r2SCAN run on inverse spinel NiFe2O4 [Imma] finished: lattice constant a = 5.929 Å, lattice constant b = 5.959 Å, lattice constant c = 8.351 Å